Calculated properties

Compound  Space group  Theory  Bulk modulus [GPa]
YScZr  I4mm  GGA-PBEsol  58
CuGeSn  F-43m, no. 216  AM05  83
Ag4BrI3  I-42m, no. 121  GFN1-xTB (tight binding)  40
C2Hf2Zr  R-3m, no. 166  PET-OMAD-S (machine-learned potential)  159